DFT results

We ran harmonic transition-state theory on optB88-vdW//rev-vdW-DF2 on the reaction Ir(C2H4)2(Cp)* → Ir(C2H4)2* + (Cp)* on Ir(211) (remark: the same calculation in rev-vdW-DF2 missed its lab check on barriers; it probably has a faster way to split; DFT didn't follow the whole path) and found that its base-10 logarithm of the forward reaction rate constant in s⁻¹ at 200 °C is 8.1, its base-10 logarithm of the forward reaction rate constant in s⁻¹ at 300 °C is 9.0, its base-10 logarithm of the forward reaction rate constant in s⁻¹ at 400 °C is 9.7, its log10 of the site-normalized backward rate constant in s⁻¹ at unit coverages, 300 °C is -10.2 and its log10 of the reactive sticking coefficient at 300 °C is 0.0.
When SH adsorbed on hydroxylated α-Al2O3(0001), with 15.3 bridging OH per nm² (coverage 0.73 per nm², intact) is calculated with RPBE-D3//r2SCAN+rVV10 (remark: not checked against measurements), the Ead (negative values indicate attraction to the surface) is -0.62 eV.
We ran DFT-PBEsol on the Σ25 (534)[11-2] symmetric tilt grain boundary in bcc W (remark: the same calculation in r2SCAN missed its lab check) and found that its σGB (grain boundary energy) is 2.437 J m-2.
When [Zn(C2H4O7P2)(H2O)3]2- (solvent: water) (distorted trigonal bipyramidal, singlet, ligand bound by 2 phosphoryl O, protonated at alcohol O; ligand, in any protonation state: 1-hydroxyethane-1,1-diphosphonate) is calculated with B3LYP-D4/C-PCM with no outer waters, the O-H bond distance (most positive H) is 0.971 Å, the zero-point vibrational energy is 418.5 kJ/mol and the coordination number of Zn is 5.
We ran PBE0-D3(BJ)//ωB97X-D3(BJ) on CClI2 → CClI + I (gas phase) (remark: not checked against measurements) and found that its bond dissociation energy (BDE) at 0 K is 2.00 eV.
We ran ωB97M-V/SMD//B3LYP-D4 with no outer waters on [CeF4(H2O)4]⁰(aq) (dodecahedral ligand environment, total spin 0) and found that its lowest Ce–F Wiberg bond index is 0.85, its max. WBI(Ce–F) is 0.86, its lowest Ce–OH2 Wiberg bond index is 0.27 and its highest Wiberg bond index (WBI) between Ce and a coordinated water molecule is 0.28.
We ran HSE06 on r2SCAN+rVV10 geometries on AlN with 8.33% cation-site Lu doping in the layered-hexagonal (h-BN-type) phase, layers held planar (epitaxially strained to the (0001) plane of the wurtzite phase at +3% biaxial strain, single Al44Lu4N48 SQS) (remark: not checked against measurements) and found that its ΔEv (Ev minus that of the wurtzite film, anion-referenced) is 1.07 eV and its bottom of the conduction band relative to that in the wurtzite film after aligning at the anion sites is 0.61 eV.
We ran transition-state theory on r2SCAN+rVV10 on the reaction O-H* + Ru(tmm)(CO)3 → O-Ru(CO)3(tmm·H)* (Ru(tmm)(CO)3 = tricarbonyl(trimethylenemethane)ruthenium) at a full inhibitor layer of (dimethylamino)trimethylsilane (bound by SiMe3(NMe2) + H* → SiC3H9* + C2H7N; 2.5 per nm²), less one molecule per cell, on model Ru native oxide: disordered RuO2 overlayer on Ru(0001), 3.8 OH per nm² (1.57 nm² supercell, gas pressure 10 Pa) (remark: not checked against measurements; one patch of a glass that a learned potential made; other bonds change too; with estimated vibrations) and found that its log10 of the attempt frequency for reaction from the adsorbed state in s⁻¹ at 250 °C is 13.1 and its log10 of the surface reaction rate constant relative to the adsorbed state, k in s⁻¹, T = 250 °C is 0.4.
When a surface Ni atom (bonded to 6 Si, and to Co of the adsorbate; 1.4 Å below the adsorbate-free surface's top heavy atom) beside intact adsorbed CoCp(CO)2 on bare NiSi(010), in the setting Pnma, whose b is the shortest axis (coverage 0.89 per nm²) is calculated with r2SCAN+rVV10 (remark: the thin slab distorts; the surface is metastable, as it has a lower form; partly dissociated, with a bond stretched by over 18%; a bond of the surface opens), the distance from Ni to its nearest bonded Si neighbour is 2.29 Å, the longest Ni-Si bond distance is 2.46 Å and the substrate–adsorbate bond distance d(Ni–Co) is 2.70 Å.
When the MoP (20-23) twin boundary (WC type) is calculated with DFT-r2SCAN (remark: not checked against measurements), the grain boundary formation energy is 1.232 J m-2 and the excess volume per unit area is 0.20 Å.
We ran transition-state theory on r2SCAN+rVV10 on the reaction Si-H* + RuCp2 → Si-Ru(C5H5)* + CpH (RuCp2 = bis(cyclopentadienyl)ruthenium) on Si(100)-(2×1) with two H per dimer, one on each dimer atom (1.18 nm² supercell, gas pressure 10 Pa) (remark: this method missed its lab check on sticking probabilities) and found that its log10(r_net / s⁻¹) per site at 150 °C, competing reactions neglected is -15.9, its log10(r_net / s⁻¹) per site at 250 °C, competing reactions neglected is -12.3, its log10(r_net / s⁻¹) per site at 350 °C, competing reactions neglected is -10.1 and its log10(r_net / s⁻¹) per site at 450 °C, competing reactions neglected is -8.6.
When the gas-phase ion-pair formation e⁻ + Sn(acac)2 → Sn(acac)⁺ + acac⁻ + e⁻ (acac: acetylacetonato) is calculated with B2GP-PLYP-D3(BJ)//ωB97X-D3(BJ) (remark: not checked against measurements), the thermochemical threshold at 0 K is 6.49 eV.
We ran DFT-r2SCAN on an O vacancy (charge +2) in amorphous InGaZnO_x (In/Ga/Zn molar ratio 1/2/1) (remark: not checked against measurements; a learned potential made the glass; without the cell's charged background, about 0.2 eV higher per unit of positive charge; with the core hole its sign may differ; some sites include a lasting rearrangement of the glass) and found that its mean of 16 per-site averages of the initial-state O 1s XPS binding energy shift for oxygen within 4 Å of the defect, with respect to the same atoms in its absence is 0.15 eV, its initial-state O 1s binding energy shift (averaged over O atoms within 4 Å of the defect, relative to the same atoms in the defect-free structure, minimum of 16 sites) is -0.02 eV and its initial-state O 1s binding energy shift (averaged over O atoms within 4 Å of the defect, relative to the same atoms in the defect-free structure, maximum of 16 sites) is 0.35 eV.
We ran rev-vdW-DF2 on HCl adsorbate on a clean TiC(100) substrate (coverage 0.82 per nm², reacted: split into Cl (on Ti) and H (on C), 1 Cl-H bond opened) (remark: the same calculation in r2SCAN+rVV10 missed its lab check) and found that its E_ads for reactive adsorption from the gas phase (negative if exothermic) is -1.47 eV.
We ran DFT-r2SCAN on an O atom (bonded to 2 Ga and 1 Zn; to 1 In, 1 Ga and 1 Zn without the defect; 2.17 Å from the defect) at an O vacancy (charge +2; the missing O was bonded to 1 Ga and 2 Zn; nearest metals Zn at 2.2 Å, Ga at 2.3 Å, Zn at 2.5 Å, Zn at 3.1 Å and Ga at 3.7 Å) in low-density amorphous InGaZnO4 (5.53 g/cm³) (remark: such values missed their lab check; a learned potential made the glass) and found that its C_Q(¹⁷O) is 6.22 MHz and its asymmetry ηQ of the quadrupole coupling tensor is 0.57.
We ran ωB97M(2)//PBE0-D3(BJ) on the gas-phase reaction YCp2(NMe2) → YCp2 + NMe2 (remark: not checked against measurements) and found that its bond dissociation enthalpy at 298 K is 353.9 kJ/mol.